r²SCAN+rVV10 run on Si₃₂P₄O₇₄ supercell representing PSG with Si/P = 8, one H2 molecule, site of lowest insertion energy in one supercell, nearest atom of the unperturbed glass 2.94 Å from its center, tightest contact H–O 2.75 Å (remark: not checked against measurements; the glass is a bond-switching model) finished: solution energy E_sol (gas-phase reference, negative = bound) = -0.14 eV, zero-point energy correction to the solution energy = 0.08 eV